SiGeO<sub>4</sub> (I4<sub>1</sub>md) by PBE0 => calculated minimum direct band gap 6.025 eV